DFT results

With SCAN, we obtain for HfVP2 (space group Imm2, #44) an electronic density of states near the Fermi level (within about 0.2 eV) of 0.406 states/eV per atom, an average Fermi velocity of 2.279 10⁵ m/s, a spin polarisation in the vicinity of the Fermi level of -41.24 % and a largest single-site spin moment (m_max) of 0.868 μB.
With LDA, we obtain for Ag5NiSn2 (space group Pm, #6) an electronic density of states near the Fermi level (within about 0.2 eV) of 0.375 states/eV per atom.
With WC, we obtain for Nb3V3Sn2 (space group R32, #155) (-0.8% (0001) biaxial strain) an electronic density of states near the Fermi level (within about 0.2 eV) of 1.417 states/eV per atom, an E(ε) − E(0) of 1.599 meV atom⁻¹ and an average in-plane stress (tensile positive) of -1.565 GPa.
With PBE, we obtain for B2 cobalt monosilicide an electronic density of states near the Fermi level (within about 0.2 eV) of 0.835 states/eV per atom, an average Fermi velocity of 2.540 10⁵ m/s, a spin polarisation in the vicinity of the Fermi level of -57.73 % and a largest single-site spin moment (m_max) of 0.579 μB.
Calculations on C7Sn (space group P3m1, #156) with GFN1-xTB (tight binding) yield an electronic density of states near the Fermi level (within about 0.2 eV) of 0.282 states/eV per atom.
Calculations on Nb3RuN4 (space group P3m1, #156) (+1.5% (0001) biaxial strain) with r²SCAN yield an electronic density of states near the Fermi level (within about 0.2 eV) of 0.421 states/eV per atom.
With PBE, we obtain for ordered Nb0.25Ta0.75P (space group Pm, #6) (-1.2% uniaxial deformation along [100]) an electronic density of states near the Fermi level (within about 0.2 eV) of 0.372 states/eV per atom, an E(ε) − E(0) of 1.101 meV atom⁻¹ and a uniaxial stress σ (positive in tension) of -1.846 GPa.
With PBEsol, we obtain for NbW2 (space group I4/mmm, #139) (-1.6% (001) biaxial strain) an electronic density of states near the Fermi level (within about 0.2 eV) of 0.418 states/eV per atom.